Relaxed structures from a DFT study of tBuNH2 adsorbed on bare monoclinic HfO2(-111)

They can include metastable forms and reference structures, such as a clean host or a free molecule. Learned potentials proposed many of the starting structures, and made any amorphous part.

A slab (C4H11Hf36NO72), relaxed in r2SCAN+rVV10 with the first 36 atoms held:
124
Lattice="11.8704 0 0 -4.9449 11.0328 0 0 0 30" pbc="T T F"
O 7.925 3.174 5
O 2.319 6.852 5
O -3.286 10.529 5
O 10.59 0.415 5.448
O 4.985 4.093 5.448
O -0.62 7.771 5.448
O 4.385 0.5 5.553
O -1.22 4.177 5.553
O 5.045 7.855 5.553
O 8.164 0.628 5.949
Hf 9.442 2.306 5.904
O 2.559 4.306 5.949
Hf 3.837 5.984 5.904
O -3.046 7.983 5.949
Hf -1.768 9.662 5.904
O 1.771 1.988 6.135
O 8.036 5.665 6.135
O 2.431 9.343 6.135
Hf 3.791 2.556 6.16
Hf -1.815 6.234 6.16
Hf 4.451 9.911 6.16
Hf 6.25 0.095 6.445
Hf 0.579 0.316 6.425
Hf 0.645 3.773 6.445
Hf 6.844 3.994 6.425
Hf 6.91 7.45 6.445
Hf 1.239 7.671 6.425
O 5.826 2.099 6.943
O 0.221 5.776 6.943
O 6.486 9.454 6.943
O -0.571 2.208 7.154
O 5.695 5.886 7.154
O 0.089 9.564 7.154
O 8.513 3.061 7.492
O 2.908 6.738 7.492
O -2.697 10.416 7.492
O 3.733 2.898 8.133
O -1.874 6.565 8.125
O 4.395 10.235 8.134
O 6.638 0.174 8.498
O 1.03 3.846 8.496
O 7.291 7.539 8.494
O 0.231 0.263 8.732
O 6.492 3.939 8.732
O 0.887 7.62 8.729
Hf 5.481 2.026 9.028
Hf -0.108 5.7 9.04
Hf 6.143 9.372 9.034
O 4.217 0.431 9.2
O -1.38 4.103 9.234
O 4.873 7.783 9.223
Hf -0.285 2.231 9.272
Hf 5.983 5.916 9.271
Hf 0.373 9.591 9.272
O 9.633 1.663 9.549
Hf 8.54 3.534 9.494
Hf 2.924 7.19 9.514
Hf -2.67 10.899 9.497
O 4.049 5.344 9.579
O -1.573 9.039 9.568
Hf 8.372 0.072 9.741
Hf -2.839 7.438 9.733
Hf 2.756 3.77 9.757
O 8.035 5.513 10.039
O 1.769 1.845 10.059
O 2.423 9.176 10.059
O 7.219 1.913 10.277
O 1.621 5.593 10.268
O -3.989 9.279 10.282
O 4.514 2.885 10.638
O -1.098 6.607 10.607
O 5.192 10.256 10.648
O -0.293 2.592 11.297
O 6.03 6.4 11.277
O 0.397 10.062 11.287
O 8.827 3.554 11.61
O -2.393 10.937 11.625
O 3.206 7.22 11.661
O -3.17 7.355 11.833
O 3.088 11.021 11.829
O 2.42 3.685 11.858
Hf 7.612 1.987 12.327
Hf 7.679 5.454 12.348
Hf 2.073 9.119 12.333
Hf -3.595 9.365 12.335
Hf 1.417 1.778 12.357
Hf 2 5.672 12.44
Hf 4.487 3.212 12.599
O 6.506 3.775 12.641
O 0.001 5.113 12.573
Hf -1.153 6.875 12.584
O 0.86 7.454 12.626
Hf 5.131 10.572 12.619
O 0.235 0.114 12.728
O 5.706 1.454 12.841
Hf -1.214 3.464 12.827
O 6.359 8.827 12.816
Hf 5.094 7.139 12.855
Hf -0.526 10.811 12.876
O 9.465 1.587 13.238
O 4.002 5.235 13.167
O -1.743 8.97 13.233
O 3.273 1.685 13.346
O -2.349 5.343 13.344
O 3.933 9.037 13.328
O 0.351 2.695 13.79
O 6.616 6.287 13.777
O 0.988 9.925 13.78
H 1.16 4.326 14.662
N 1.748 5.171 14.73
H 0.027 7.431 14.865
H 2.684 4.837 14.953
H 2.392 7.776 15.203
H -0.788 5.876 15.311
C -0.057 6.633 15.612
C 1.313 6.016 15.887
C 2.353 7.115 16.071
H 3.347 6.687 16.239
H -0.438 7.106 16.518
H 2.103 7.734 16.934
H 0.508 4.329 16.991
C 1.24 5.128 17.129
H 2.211 4.67 17.333
H 0.95 5.712 18.004

A slab (C4H11Hf36NO72), relaxed in r2SCAN+rVV10 with the first 36 atoms held:
124
Lattice="11.8704 0 0 -4.9449 11.0328 0 0 0 30" pbc="T T F"
O 7.925 3.174 5
O 2.319 6.852 5
O -3.286 10.529 5
O 10.59 0.415 5.448
O 4.985 4.093 5.448
O -0.62 7.771 5.448
O 4.385 0.5 5.553
O -1.22 4.177 5.553
O 5.045 7.855 5.553
O 8.164 0.628 5.949
Hf 9.442 2.306 5.904
O 2.559 4.306 5.949
Hf 3.837 5.984 5.904
O -3.046 7.983 5.949
Hf -1.768 9.662 5.904
O 1.771 1.988 6.135
O 8.036 5.665 6.135
O 2.431 9.343 6.135
Hf 3.791 2.556 6.16
Hf -1.815 6.234 6.16
Hf 4.451 9.911 6.16
Hf 6.25 0.095 6.445
Hf 0.579 0.316 6.425
Hf 0.645 3.773 6.445
Hf 6.844 3.994 6.425
Hf 6.91 7.45 6.445
Hf 1.239 7.671 6.425
O 5.826 2.099 6.943
O 0.221 5.776 6.943
O 6.486 9.454 6.943
O -0.571 2.208 7.154
O 5.695 5.886 7.154
O 0.089 9.564 7.154
O 8.513 3.061 7.492
O 2.908 6.738 7.492
O -2.697 10.416 7.492
O 3.733 2.901 8.132
O -1.868 6.568 8.132
O 4.402 10.258 8.129
O 6.634 0.181 8.497
O 1.037 3.858 8.499
O 7.299 7.536 8.495
O 0.229 0.265 8.736
O 6.493 3.945 8.732
O 0.884 7.615 8.735
Hf 5.473 2.035 9.049
Hf -0.113 5.695 9.032
Hf 6.147 9.379 9.031
O 4.212 0.426 9.193
O -1.391 4.109 9.191
O 4.87 7.791 9.174
Hf -0.279 2.245 9.273
Hf 5.975 5.919 9.271
Hf 0.374 9.597 9.267
Hf 8.541 3.537 9.495
Hf 2.933 7.222 9.493
Hf -2.671 10.894 9.5
O 9.653 1.671 9.585
O 4.042 5.359 9.593
O -1.57 9.023 9.574
Hf 8.371 0.08 9.734
Hf -2.836 7.433 9.738
Hf 2.791 3.745 9.771
O 8.022 5.515 10.049
O 2.42 9.203 10.031
O 1.762 1.839 10.057
O 7.234 1.919 10.264
O 1.618 5.591 10.283
O -3.994 9.27 10.28
O 4.502 2.871 10.649
O -1.093 6.554 10.65
O 5.171 10.226 10.648
O -0.243 2.749 11.28
O 6.017 6.46 11.271
O 0.393 10.058 11.279
O 8.845 3.575 11.619
O 3.208 7.281 11.606
O -2.387 10.918 11.615
O 8.026 0.009 11.826
O -3.181 7.359 11.834
O 2.451 3.688 11.883
Hf 1.415 1.786 12.346
Hf 7.606 2.015 12.312
Hf 7.67 5.46 12.311
Hf 1.988 5.708 12.326
Hf 2.065 9.152 12.34
Hf -3.608 9.36 12.329
O 6.475 3.799 12.473
O 0.214 0.119 12.61
Hf -1.153 6.902 12.618
O 0.865 7.485 12.64
Hf 5.124 10.588 12.611
Hf 4.462 3.209 12.717
O 5.682 1.466 12.78
Hf -1.184 3.475 12.865
O 0.081 5.165 12.863
Hf 5.052 7.168 12.852
O 6.367 8.833 12.893
Hf -0.541 10.825 12.857
O 9.492 1.595 13.202
O -1.747 8.957 13.233
O -2.36 5.364 13.334
O 3.813 5.386 13.251
O 3.924 9.051 13.326
O 3.253 1.639 13.35
O 0.327 2.597 13.779
O 6.531 6.196 13.779
O 0.989 9.979 13.777
H 5.617 4.589 14.715
H 7.024 1.678 14.781
N 5.093 3.732 14.947
H 7.712 3.345 14.979
H 4.226 4.077 15.357
C 7.178 2.521 15.463
H 4.854 1.108 15.621
C 5.834 2.994 16.013
H 7.813 2.149 16.268
C 4.995 1.802 16.451
H 4.011 2.123 16.803
H 6.663 4.811 16.86
C 6.074 3.949 17.183
H 5.491 1.266 17.261
H 5.125 4.313 17.584
H 6.61 3.446 17.99

A slab (C4H11Hf36NO72), relaxed in r2SCAN+rVV10 with the first 36 atoms held:
124
Lattice="11.8704 0 0 -4.9449 11.0328 0 0 0 30" pbc="T T F"
O 7.925 3.174 5
O 2.319 6.852 5
O -3.286 10.529 5
O 10.59 0.415 5.448
O 4.985 4.093 5.448
O -0.62 7.771 5.448
O 4.385 0.5 5.553
O -1.22 4.177 5.553
O 5.045 7.855 5.553
O 8.164 0.628 5.949
Hf 9.442 2.306 5.904
O 2.559 4.306 5.949
Hf 3.837 5.984 5.904
O -3.046 7.983 5.949
Hf -1.768 9.662 5.904
O 1.771 1.988 6.135
O 8.036 5.665 6.135
O 2.431 9.343 6.135
Hf 3.791 2.556 6.16
Hf -1.815 6.234 6.16
Hf 4.451 9.911 6.16
Hf 6.25 0.095 6.445
Hf 0.579 0.316 6.425
Hf 0.645 3.773 6.445
Hf 6.844 3.994 6.425
Hf 6.91 7.45 6.445
Hf 1.239 7.671 6.425
O 5.826 2.099 6.943
O 0.221 5.776 6.943
O 6.486 9.454 6.943
O -0.571 2.208 7.154
O 5.695 5.886 7.154
O 0.089 9.564 7.154
O 8.513 3.061 7.492
O 2.908 6.738 7.492
O -2.697 10.416 7.492
O 3.742 2.9 8.128
O -1.872 6.579 8.134
O 4.398 10.247 8.132
O 6.639 0.181 8.495
O 1.028 3.86 8.496
O 7.304 7.535 8.501
O 0.223 0.26 8.735
O 6.494 3.943 8.736
O 0.887 7.622 8.732
Hf 5.488 2.023 9.031
Hf -0.134 5.712 9.05
Hf 6.152 9.373 9.032
O 4.211 0.435 9.179
O -1.396 4.105 9.189
O 4.875 7.787 9.187
Hf -0.287 2.243 9.267
Hf 5.984 5.923 9.273
Hf 0.372 9.596 9.271
Hf 8.539 3.538 9.5
Hf 2.936 7.218 9.496
Hf -2.672 10.9 9.493
O 9.642 1.668 9.58
O 4.045 5.349 9.583
O -1.563 9.035 9.593
Hf 8.373 0.076 9.74
Hf 2.766 3.756 9.73
Hf -2.812 7.423 9.774
O 1.758 1.847 10.027
O 2.419 9.194 10.048
O 8.025 5.517 10.058
O 7.217 1.914 10.279
O 1.623 5.597 10.263
O -3.986 9.269 10.282
O 4.512 2.872 10.646
O 5.172 10.229 10.649
O -1.095 6.547 10.663
O -0.257 2.73 11.277
O 6.01 6.421 11.281
O 0.415 10.125 11.271
O 8.822 3.563 11.614
O 3.234 7.255 11.615
O -2.4 10.962 11.605
O 8.03 0.006 11.836
O 2.426 3.682 11.821
O -3.167 7.365 11.881
Hf 1.407 1.795 12.336
Hf 7.605 2.007 12.328
Hf 7.674 5.461 12.336
Hf 1.997 5.686 12.302
Hf 2.062 9.139 12.331
Hf -3.616 9.385 12.321
O 0.879 7.472 12.547
O 0.203 0.128 12.624
Hf 4.46 3.231 12.611
O 6.475 3.799 12.613
Hf 5.113 10.581 12.617
Hf -1.159 6.907 12.736
Hf -0.547 10.847 12.848
O 5.703 1.484 12.877
Hf -1.189 3.474 12.864
O 0.1 5.15 12.857
Hf 5.076 7.156 12.869
O 6.348 8.841 12.863
O 9.467 1.605 13.231
O 3.857 5.284 13.224
O -1.765 9.049 13.212
O 3.264 1.696 13.326
O -2.359 5.319 13.333
O 3.91 9.043 13.334
O 0.325 2.6 13.775
O 6.59 6.274 13.777
O 0.932 9.902 13.782
H -0.145 8.208 14.871
N -0.493 7.248 14.97
H 0.339 6.676 15.098
H -3.235 7.265 15.206
H -2.027 5.149 15.723
H -2.568 8.826 15.743
C -2.675 7.771 15.998
C -1.311 7.125 16.22
C -1.473 5.64 16.523
H -0.5 5.151 16.634
H -3.265 7.697 16.913
H -0.425 8.886 17.128
C -0.572 7.827 17.357
H -2.023 5.508 17.456
H 0.409 7.375 17.523
H -1.139 7.755 18.287
